DFT results

Task: estimate the DFT-PBEsol result for IrCo7 in P-6m2 (+3% biaxial strain in the (0001) plane).
Answer: DOS within ~0.2 eV of E_F 1.037 states/eV per atom, spin polarisation near the Fermi level -41.77 %, maximum local spin moment 1.769 μ_B, ΔE vs. the undeformed cell 29.82 meV/atom and mean in-plane stress σ_∥ (positive = tensile) 14.06 GPa